Computed values

Formula & Case & Method & Remark & Result \\
\hline
dissociative electron attachment to gas-phase SCl$_{3}$ yielding Cl⁻ and SCl$_{2}$ & - & CCSD(T)//ωB97X-D3(BJ) & not checked against measurements & 0 K thermochemical limit for the reaction -2.92 eV \\
bare Mo(110) versus dried amorphous SiO2, with strained, exposed Si and 1.4 free OH per nm² & initial uptake of MoCl5 with no inhibitor, gas-phase precursor at a pressure of 10 Pa & transition-state theory on rev-vdW-DF2//r²SCAN+rVV10 (no better than guessing on published processes) & this method missed its lab check on sticking probabilities; first steps on ideal surfaces, not a film's selectivity; one patch of a glass that a learned potential made; the limits are for a further step that takes 1 s or no time; the slab has a lower form; this approach missed its lab check on selectivity; uptake on Mo(110) may be too high; uptake on dried SiO2 may be too high & lower limit of log10 of the uptake rate on Mo(110) over that on dried SiO2 (550 °C) 0.0; upper limit of log10 of the uptake rate on Mo(110) over that on dried SiO2 (550 °C) 1.6 \\